r2SCAN run on interfacial Ga in the Cu(111)/Ta-TaN(0001) coincidence interface (Ta-terminated TaN, WC structure type), site of lowest segregation energy, one solute atom per 0.66 nm², near-coincidence match of 4:3 surface cells, in-plane rotation 30°, misfit accommodated by straining TaN -0.6% and -0.6% (remark: an idealized interface, with no sites tried inside the TaN) finished: distance between the gallium solute and its closest copper neighbor = 2.37 angstrom, distance between the gallium solute and its closest tantalum neighbor = 2.84 angstrom, net Bader charge of the Ga solute = -0.01 e, Voronoi volume of the Ga solute = 12.5 Å³